| Crystal | Symmetry | Case | Method | Result | measured |
|---|---|---|---|---|---|
| Pb2SeTe | Pmmn, #59 | (100) slab, 8.8 Å thick layer | r²SCAN | surface formation energy 0.25 J/m2 | - |
| VNaF4 | P2_1/c, #14 | (001) slab, 11.0 Å thick layer | HISS | conduction band minimum below the vacuum level 3.04 eV | - |
| Co2PdSe4 | C2/m | - | PET-OMat-S (machine-learned potential) | polycrystalline shear modulus in the Voigt-Reuss-Hill approximation 28.96 GPa; aggregate Young's modulus Y (VRH) 77.23 GPa; highest zone-center phonon frequency of the computed cell 246.3 cm⁻¹; ΔE_mix vs. C2/m Pd3Se4 and C2/m Co3Se4 -15.71 meV atom⁻¹; νH 0.333; polycrystalline longitudinal sound velocity 4.036 km s⁻¹ | - |
| InAg2Au | I-4m2, #119 | - | HSE06 | computed Eg 0.00 eV | - |
| PbTe (lead telluride) | P6_3/mmc, #194 | (11-20) slab, 13.5 Å thick layer | LDA | computed minimum direct energy gap 0.746 eV | bulk PbTe (rocksalt, Fm-3m): smallest direct gap 0.32 eV (300 K, direct) |
| MgGa2 | Fd-3m | neutral Ga vacancy, 48-atom cell | PBEsol | near-Fermi-level density of states (DOS, window half-width ≈ 0.4 eV) 0.433 states/eV per atom | - |
| PtCaSi | Pnma, #62 | - | r²SCAN | near-Fermi-level density of states (DOS, window half-width ≈ 0.4 eV) 0.411 states/eV per atom | - |
| IrMnCaGe2 | I-4m2, #119 | (100) slab, 4.0 Å thick layer | HISS | computed Eg 0.00 eV | - |